DFT results

Calculations on the (0001) face of In<sub>2</sub>Te (space group P-3m1, No. 164) (thickness t = 11.0 Å) with r²SCAN+SOC yield a density of states within about 0.2 eV of the Fermi level of 0.398 states/eV per atom.